Calculated properties

- Ni5O8 [R-3m]: r²SCAN+U shifted to the HSE06 gap refractive index at 589 nm (across c) 3.31, refractive index at 589 nm (along c) 2.77
- NbAlBa$_4$O$_8$ [Cmmm]: r²SCAN shifted to the HSE06 gap refractive index at 589 nm (along a) 2.08, refractive index at 589 nm (along b) 2.06, refractive index at 589 nm (along c) 2.07
- MgNi2Cl6 [C2/m]: r²SCAN+U+rVV10 shifted to the HSE06 gap refractive index at 589 nm (at 28° from a) 1.84, refractive index at 589 nm (at 44° from c) 1.90, refractive index at 589 nm (along b) 1.90
- Cs2NaIrH6 [P-3m1]: r²SCAN shifted to the HSE06 gap+SOC refractive index at 589 nm (across c) 1.79, refractive index at 589 nm (along c) 1.77
- C$_6$H$_{16}$Cl$_2$N$_2$O$_3$ [P2$_1$]: r²SCAN+rVV10 shifted to the HSE06 gap refractive index at 589 nm (at 30° from a) 1.55, refractive index at 589 nm (along b) 1.58, refractive index at 589 nm (at 47° from c) 1.60
- PaNaK$_2$Se$_4$ [P2/m]: r²SCAN+rVV10 shifted to the HSE06 gap refractive index at 589 nm (at 49° from c) 2.22, refractive index at 589 nm (along b) 2.53, refractive index at 589 nm (at 31° from a) 2.56
- C$_7$H$_4$BClF$_3$KO [P2$_1$/c]: r²SCAN+rVV10 shifted to the HSE06 gap refractive index at 589 nm (at 6° from c) 1.49, refractive index at 589 nm (along b) 1.81, refractive index at 589 nm (nearly perpendicular to the bc plane) 1.82
- Sr6YRh(BO3)6 [R-3]: r²SCAN shifted to the HSE06 gap refractive index at 589 nm (across c) 1.79, refractive index at 589 nm (along c) 1.81